First-principles data

At the r2SCAN level, an O atom (bonded to 2 In, 1 Ga and 1 Zn; 3.63 Å from the defect) at interstitial H (charge -1; as H on metal; nearest metals In at 1.8 Å, In at 2.8 Å, Ga at 3.0 Å, Zn at 3.2 Å and In at 3.3 Å) in InGaZnO4 (amorphous, low density, 5.24 g/cm³) (remark: such values missed their lab check; a learned potential made the glass; usually not the lowest form at this charge; includes a lasting rearrangement of the glass) shows a NQCC C_Q for ¹⁷O of -1.73 MHz and an EFG asymmetry parameter η of 0.73.

According to r2SCAN, a Ga atom (neighbours O at 1.87, 1.89 and 1.89 Å; H at 1.53 Å; nearest metal In at 3.00 Å; 1.53 Å from the defect) at interstitial H (charge -1; as H on metal; nearest metals Ga at 1.5 Å, In at 2.3 Å, In at 2.5 Å, In at 3.3 Å and Ga at 3.4 Å) in amorphous In-Ga oxide (In:Ga = 3:1) (remark: not checked against measurements; a learned potential made the glass; usually not the lowest form at this charge; includes a lasting rearrangement of the glass; without the cell's charged background, about 0.2 eV higher per unit of positive charge; with the core hole its sign may differ) has an initial-state Ga 1s core-level shift (CLS) from the mean Ga binding energy in the defect-free film of -0.15 eV and a Ga 1s binding energy shift in the initial-state approximation, relative to the same atom without the defect of 0.06 eV.